Simulation summary

NH2/NH-terminated β-Si3N4(0001) (6.0 and 6.0 nm⁻², respectively), reaction Ga-N-H* + AlMe3 → Ga-N-AlMe2* + CH4 (next cycle's ligand exchange; following N-H* + GaMe3 → N-GaMe2* + CH4 and then N-GaMe2* + NH3 → N-GaMe(NH2)* + CH4 and then N-GaMe(NH2)* + NH3 → N-Ga(NH2)2* + CH4; the grafted Ga is bonded to one N and one NH2 of the surface), 1.50 nm² cell
functional: HSE06-D3(BJ)//r²SCAN+rVV10
remark: r2SCAN+rVV10 missed its lab check on barriers
activation energy from the adsorbed state: 1.57 eV
transition state energy ETS referenced to the non-interacting reactants: -0.32 eV
Ea,rev (from adsorbed products): 1.11 eV

the aqueous cleavage of the Si-Ge bond of SiH2F-GeH3 (a cluster model of SiGe) by OH⁻, 3 further explicit waters, etchant at 1 mol/L, associative path
functional: r²SCAN-D4/SMD//B3LYP-D4
remark: this method missed its lab check; the change with temperature is unreliable; rough, as its top isn't a saddle; ωB97M-V's barriers for Ge and SiGe are far above those from measured etch rates
log10 of the pseudo-first-order Eyring rate constant per bond in s⁻¹ at 80 °C and 1 mol/L etchant: 7.1

hexagonal wurtzite CdSe (P6₃mc) containing 4.9×10²⁰ In per cm³ on Cd sites, 2.78% of them, periodic array of neutral dopants, at the undoped r2SCAN+rVV10 lattice, no spin-orbit coupling
functional: TASK on r²SCAN geometries
remark: not checked against measurements
Fermi energy above the conduction band edge for jellium doping of the pure host to the same electron density: 0.964 eV

a-In-Ga-O (cation ratio In:Ga = 1:2), nearest metal to an H on metal at an O vacancy holding one H (charge +1)
functional: LAK ΔSCF on r²SCAN geometries
remark: not checked against measurements; a learned potential made the glass; without the cell's charged background, about 0.2 eV higher per unit of positive charge; some sites aren't minima in HSE06; some sites include a lasting rearrangement of the glass
site-averaged Ga 2p CLS (21 Ga sites, site BE minus mean Ga BE in the defect-free film): 0.13 eV
min. ΔBE(Ga 2p) (21 Ga sites, vs. mean Ga BE of the defect-free film): -0.44 eV
Ga 2p core-level binding energy shift relative to the Ga average in the defect-free film (maximum over 21 sites where the atom is Ga): 0.46 eV
mean core-level binding-energy shift ΔEB of Ga 2p (13 sites bonded to 3 O and 1 H, zero at the Ga average of the defect-free film): 0.10 eV
mean core-level binding-energy shift ΔEB of Ga 2p (8 sites bonded to 4 O and 1 H, zero at the Ga average of the defect-free film): 0.17 eV